Simulation summary

r2SCAN+rVV10 gives the etch step *MoOF + *F → MoOF2(g) (the Mo is an adatom, and takes F from the terrace) on Mo(110) with a terrace F coverage of 0.9 nm⁻² (1.12 nm² slab cell) a Mo-F distance at the transition state (a bond that the reaction forms) of 2.43 Å, a Mo-F distance at the transition state (a bond that the reaction breaks, shorter of two) of 2.65 Å, a Mo-F distance at the transition state (a bond that the reaction breaks, longer of two) of 3.27 Å and a lower bound on the transition state's imaginary frequency of 167 cm-1.
r2SCAN+rVV10 predicts that the reaction MoOF4 → MoOF3* + F* on bare W(110) (1.13 nm² cell) (remark: other bonds change too) has a Mo-F distance at the transition state (a bond that the reaction breaks) of 2.06 Å and a lower bound on the transition state's imaginary frequency of 65 cm-1.